Calculated properties

Compound & Symmetry & Method & Result \\
\hline
BaN$_{2}$Zr & P4/nmm & PET-MAD-S 1.6 (machine-learned potential) & formation energy per atom -1.59 eV atom⁻¹ \\
Si$_{3}$Sn & Pmmn & HSE06 & calculated E$_{gap}$ 0.82 eV \\